Simulation summary

r2SCAN on r2SCAN+rVV10 geometries predicts that a free-standing (-111) slab of monoclinic (P21/c) ZrO2 with 6 cation layers (with 2 H2O taken up on each face, doped with 1 Ti for Zr per 44 Å² cell, dopants in the outermost cation layer) (remark: not checked against measurements) has a solution energy (taking up rutile TiO2 and giving off monoclinic ZrO2) of 0.196 eV per Ti.